Simulation summary

H/Si(100)-(2×1) with H-Si-Si-H dimers, etch step (*Si)2(*SiH)SiCl + HF(g) → (*Si)2SiClF + *SiH2 (HF breaking the Si-Si dimer bond), 1.18 nm² cell by r2SCAN+rVV10 -> ZPE correction to E_a (adsorbed state → TS) -0.12 eV, vibrational zero-point correction to the saddle-point energy relative to the infinitely separated reactants -0.06 eV, ZPE correction to the reactant adsorption energy 0.06 eV, zero-point vibrational energy (ZPVE) contribution to the reaction energy from isolated reactants to product 0.04 eV
hydroxylated (101) surface of α-cristobalite SiO2, 4.9 OH nm⁻², all single silanols, reaction O-H* + Si(OEt)4 → O-Si(OEt)3* + EtOH (first ligand exchange), 1.63 nm² cell by r2SCAN+rVV10 -> zero-point vibrational energy (ZPVE) correction to the barrier height, measured from the adsorbed state -0.08 eV, ZPE contribution to the saddle-point energy relative to the separated reactants -0.08 eV, zero-point energy correction to the adsorption energy before reaction 0.00 eV, zero-point vibrational energy (ZPVE) correction to the reaction energy between separated reactants and separated products 0.00 eV